Measurements on bulk Sb2Se1.5Te1.5 (alloy) find an optical gap of 0.09 eV (optical properties).
Task: estimate the PBE+D3(BJ) result for a nanosheet of ordered Sb2Se1.5Te1.5 [#8] (2L).
Answer: computed band gap 0.32 eV

Q: What does DFT (PBE) give for a neutral Al monovacancy (VAl) (site 2 of 2) in rhombohedral Al4C3 (28-atom supercell) (remark: doubtful)?
A: The net spin magnetic moment per cell is 0.000 μB and the maximum atom-resolved spin moment is 0.000 μB.

Q: What does DFT (PBE) give for a neutral Zr vacancy in C15 ZrV2 [Fd-3m] (24-atom cell)?
A: The density of states within about 0.4 eV of the Fermi energy is 1.460 states/eV per atom.

Task: estimate the DFT (r2SCAN) result for YSc2InN4 [#139].
Answer: V/N 12.7 Å³/atom